Calculated properties

Q: What does HSE06 hybrid DFT give for Sc3GaO6 [#206] (carriers: electrons)?
A: The smallest vertical energy difference, up to 5 eV, between the electron band and the next band near the conduction band edge in HSE06 is 1.33 eV.

Q: What does HSE06 hybrid DFT give for AgNbO3 [Cmcm]?
A: The smallest vertical energy difference, up to 5 eV, between the electron band and the next band near the conduction band edge in HSE06 is 0.01 eV.

Task: estimate the HSE06 hybrid DFT result for alpha-PbAlO(BO3).
Answer: smallest vertical energy difference, up to 5 eV, between the electron band and the next band near the conduction band edge in HSE06 0.33 eV

Task: estimate the HSE06 hybrid DFT result for SrAlSiN3 [#4].
Answer: smallest vertical energy difference, up to 5 eV, between the electron band and the next band near the conduction band edge in HSE06 0.22 eV

Task: estimate the HSE06 hybrid DFT result for InTa3O9 [#15].
Answer: smallest vertical energy difference, up to 5 eV, between the electron band and the next band near the conduction band edge in HSE06 0.16 eV

Task: estimate the HSE06 hybrid DFT result for YInO3 [Pnma].
Answer: smallest vertical energy difference, up to 5 eV, between the electron band and the next band near the conduction band edge in HSE06 2.26 eV

Task: estimate the HSE06 hybrid DFT result for sillenite Bi12GeO20.
Answer: smallest vertical energy difference, up to 5 eV, between the electron band and the next band near the conduction band edge in HSE06 0.00 eV

Q: What does HSE06 hybrid DFT give for SrSiN2 [P21/c]?
A: The smallest vertical energy difference, up to 5 eV, between the electron band and the next band near the conduction band edge in HSE06 is 0.58 eV.

Task: estimate the HSE06 hybrid DFT result for CaAl2O4 [P21/m].
Answer: smallest vertical energy difference, up to 5 eV, between the electron band and the next band near the conduction band edge in HSE06 0.34 eV

Task: estimate the HSE06 hybrid DFT result for Ba3Ga4O9 [#2].
Answer: smallest vertical energy difference, up to 5 eV, between the electron band and the next band near the conduction band edge in HSE06 1.65 eV

Q: What does HSE06 hybrid DFT give for NbAsO4 [#52]?
A: The smallest vertical energy difference, up to 5 eV, between the electron band and the next band near the conduction band edge in HSE06 is 0.00 eV.

Q: What does HSE06 hybrid DFT give for Sr5Sn2As6 [#55] (carriers: electrons)?
A: The smallest vertical energy difference, up to 5 eV, between the electron band and the next band near the conduction band edge in HSE06 is 0.34 eV.

Task: estimate the HSE06 hybrid DFT result for aragonite CaCO3.
Answer: smallest vertical energy difference, up to 5 eV, between the electron band and the next band near the conduction band edge in HSE06 0.65 eV

Task: estimate the HSE06 hybrid DFT result for Cu2MgSnTe4 [#121] (carriers: electrons).
Answer: smallest vertical energy difference, up to 5 eV, between the electron band and the next band near the conduction band edge in HSE06 1.23 eV

Task: estimate the HSE06 hybrid DFT result for TaMo2O6 [#136] (remark: without spin-orbit coupling).
Answer: smallest vertical energy difference, up to 5 eV, between the electron band and the next band near the conduction band edge in HSE06 0.61 eV

Q: What does HSE06 hybrid DFT give for α-GaAsO4?
A: The smallest vertical energy difference, up to 5 eV, between the electron band and the next band near the conduction band edge in HSE06 is 1.36 eV.

Q: What does HSE06 hybrid DFT give for chrysoberyl (BeAl2O4)?
A: The smallest vertical energy difference, up to 5 eV, between the electron band and the next band near the conduction band edge in HSE06 is 1.72 eV.

Q: What does HSE06 hybrid DFT give for BaMg2O3 [#36]?
A: The smallest vertical energy difference, up to 5 eV, between the electron band and the next band near the conduction band edge in HSE06 is 0.47 eV.

Task: estimate the HSE06 hybrid DFT result for ordered Mg0.75Hg0.25O [#31].
Answer: smallest vertical energy difference, up to 5 eV, between the electron band and the next band near the conduction band edge in HSE06 2.44 eV

Task: estimate the HSE06 hybrid DFT result for Ba2ZnWO6 [Fm-3m].
Answer: smallest vertical energy difference, up to 5 eV, between the electron band and the next band near the conduction band edge in HSE06 0.63 eV

Q: What does HSE06 hybrid DFT give for ZrSi2O6 [#15]?
A: The smallest vertical energy difference, up to 5 eV, between the electron band and the next band near the conduction band edge in HSE06 is 0.00 eV.

Q: What does HSE06 hybrid DFT give for Sn3WO6 [R-3] (carriers: electrons)?
A: The smallest vertical energy difference, up to 5 eV, between the electron band and the next band near the conduction band edge in HSE06 is 0.37 eV.

Task: estimate the HSE06 hybrid DFT result for ordered CdTe0.5Se0.5 [#115] (carriers: electrons).
Answer: smallest vertical energy difference, up to 5 eV, between the electron band and the next band near the conduction band edge in HSE06 2.21 eV

Q: What does HSE06 hybrid DFT give for wurtzite-derived Mg2SbN3 [#36]?
A: The smallest vertical energy difference, up to 5 eV, between the electron band and the next band near the conduction band edge in HSE06 is 2.49 eV.

Task: estimate the HSE06 hybrid DFT result for ZrOSe [#198].
Answer: smallest vertical energy difference, up to 5 eV, between the electron band and the next band near the conduction band edge in HSE06 0.01 eV

Q: What does HSE06 hybrid DFT give for Ca5Si2N6 [#12]?
A: The smallest vertical energy difference, up to 5 eV, between the electron band and the next band near the conduction band edge in HSE06 is 0.10 eV.

Task: estimate the HSE06 hybrid DFT result for Bi6TeO12 [#148].
Answer: smallest vertical energy difference, up to 5 eV, between the electron band and the next band near the conduction band edge in HSE06 0.40 eV

Task: estimate the HSE06 hybrid DFT result for MgGa2SnN4 [I-42m].
Answer: smallest vertical energy difference, up to 5 eV, between the electron band and the next band near the conduction band edge in HSE06 1.79 eV

Q: What does HSE06 hybrid DFT give for spinel Mg2SiO4?
A: The smallest vertical energy difference, up to 5 eV, between the electron band and the next band near the conduction band edge in HSE06 is 1.89 eV.

Task: estimate the HSE06 hybrid DFT result for TiSn9O20 [C2/m].
Answer: smallest vertical energy difference, up to 5 eV, between the electron band and the next band near the conduction band edge in HSE06 0.94 eV

Task: estimate the HSE06 hybrid DFT result for La6WO12 [R-3].
Answer: smallest vertical energy difference, up to 5 eV, between the electron band and the next band near the conduction band edge in HSE06 0.07 eV

Q: What does HSE06 hybrid DFT give for BiAsO4 [#88]?
A: The smallest vertical energy difference, up to 5 eV, between the electron band and the next band near the conduction band edge in HSE06 is 0.67 eV.